[r2SCAN+rVV10] OH/H-terminated Ge(100)-(2×1) (one of each per dimer, all OH on the same side of the dimer row), band of the Ge-O stretch of OH bonded to Ge (2 modes per cell) at the reacting site after the step O-H* + HfCl4 → O-HfCl3* + HCl, A_cell = 1.3 nm² (remark: the product may have lower forms): position of the band's lowest-lying mode in the harmonic approximation = 656 cm-1, harmonic wave number of the uppermost mode in the band = 685 cm-1, ω_harm for an E-field along the surface normal = 676 cm-1, harmonic frequency for in-plane polarization = 666 cm-1
[ωB97M-V/SMD//B3LYP-D4] second intermediate in the aqueous oxidation of the Si-Si bond of SiF3-SiF3 (a cluster model of silicon) by H2O2, 3 further explicit waters, etchant at 1 mol/L, multistep oxidation; at this point: adduct: WBI of the Si–Si bond to the leaving group = 0.81, IAO atomic charge at the Si centre = 1.64 e, leaving-silicon IAO charge = 1.58 e, bond order (Wiberg) of the new Si–O linkage = 0.60
[HISS] an interstitial O2 molecule in amorphous In-Zn oxide (In:Zn = 2:1), Fermi level at the conduction band minimum, against O2 gas (remark: a learned potential made the glass; not checked against measurements, and a related check on crystals missed; without dispersion): s.d. of the q = 0 defect formation energy (DFE) among sites next to voids = 0.37 eV
[r2SCAN+rVV10//rev-vdW-DF2] *CH2C(C)CC → *CHC(C)CC + *H on the Al/Ru-terminated RuAl(110) facet (remark: not checked against measurements; the slab's lower magnetic state isn't used): reaction energy relative to isolated adsorbed species, without coadsorbate interactions = 0.56 eV
[HSE] MgO [Fm-3m, No. 225], Ti_Mg, M_tot = 1 μ_B at q = +1, M_tot = 2 μ_B at q = 0 (remark: the carrier changes its orbital on the way; such barriers missed their lab check, and real ones can be far lower): ΔE_b for e⁻ capture (Marcus), initial charge state +1 = 0.01 eV
[rev-vdW-DF2] atomic sulfur incorporated interstitially just below the Si-terminated (110) facet of Mo3Si, S areal density 1.5 nm⁻², energetically preferred site between 2.15 and 4.3 Å deep (remark: this method missed its lab check on pure metals; metastable, as a structure with a displaced host atom lies over 1 eV lower): E_abs(S) relative to gas-phase H2S minus H2 (negative = energetically favorable) = 4.21 eV, energy referenced to sulfur adsorbed on the surface = 6.06 eV
[r2SCAN+rVV10] an α-In2Se3-type monolayer of AlInSe2Te (Se-Al-Te-In-Se from the bottom), the polar form is the one with its fourfold metal below, uniform polarization reversal at fixed lattice, starting with the fourfold metal below and sixfold above, s is the path length over all atoms (remark: not checked against measurements): middle anion height relative to the mean metal height, up positive, at s = 2.68 Å = -0.13 Å, middle anion height relative to the mean metal height, up positive, at s = 3.1 Å = -0.23 Å, middle anion height relative to the mean metal height, up positive, at s = 3.51 Å = -0.32 Å, middle anion height relative to the mean metal height, up positive, at s = 3.89 Å = -0.40 Å, middle anion height relative to the mean metal height, up positive, at s = 4.28 Å = -0.46 Å, middle anion height relative to the mean metal height, up positive, at s = 4.66 Å = -0.50 Å
[r2SCAN+rVV10 + spin-orbit coupling] Al adatom on a freestanding SnO monolayer (remark: the same atoms are lower as another defect; such values missed their lab check): ε(+2/+1) − E_v = -0.36 eV, E_c − ε(+2/+1) = 3.77 eV, (+2/+1) transition level referenced to vacuum = -6.22 eV, ε(+1/0) − E_v = 0.90 eV, E_c − ε(+1/0) = 2.51 eV, (+1/0) transition level referenced to vacuum = -4.96 eV
[r2SCAN+rVV10] hydroxylated α-Al2O3(0001) surface with 15.3 bridging OH groups per nm², band of the O-H stretch of hydrogen-bonded OH bonded to two Al (the lower in wavenumber of 2 such; one mode per cell) at the reacting site after the step O-H* + O-HfCl3* → (O)2HfCl2* + HCl (earlier: HfCl4 binds at O-H and loses Cl as HCl), A_cell = 1.4 nm² (remark: such values missed their lab check in r2SCAN+rVV10; the product may have lower forms; rough for a hydrogen-bonded group): Morse estimate of the anharmonic vibrational wave number = 3387 cm-1
[HSE] Ga_Hf near the a-HfO2/a-InGa3Zn2O8 interface, within a-HfO2, 6.1 Å beyond interface 1, first shell of 7 O (remark: one site in one model; includes a wider rearrangement of the stack; involves a charge at which the stack's own anions bond to each other; this method missed its lab check): effective electron correlation energy, U_eff, of the defect in charge state +1 = 0.72 eV, effective electron correlation energy, U_eff, of the defect in charge state 0 = -0.74 eV
[PBE0-D3(BJ)//ωB97X-D3(BJ)] the gas-phase ligand exchange SnHCl3 + AlH3 → SnH2Cl2 + AlH2Cl (remark: not checked against measurements): heat of reaction ΔH at 298 K = -84.8 kJ/mol
[r2SCAN+rVV10] SiO2(101) (α-cristobalite, 4.9 single silanols/nm²), reaction Zr-O-H* + Sn(NMe2)4 → Zr-O-Sn(NMe2)3* + HNMe2 (next cycle's ligand exchange; following O-H* + ZrCl4 → O-ZrCl3* + HCl and then O-ZrCl3* + H2O → O-ZrCl2(OH)* + HCl and then O-ZrCl2(OH)* + H2O → O-ZrCl(OH)2* + HCl and then O-ZrCl(OH)2* + H2O → O-Zr(OH)3* + HCl; the grafted Zr is bonded to one O and one OH of the surface), lateral cell size 1.63 nm²: pre-reaction HOMO level of the slab relative to E_vac = -7.68 eV, slab LUMO energy relative to vacuum before the reaction step = -1.26 eV, change in the slab's outward dipole per supercell on going from the initial surface to the saddle point = 0.56 e Å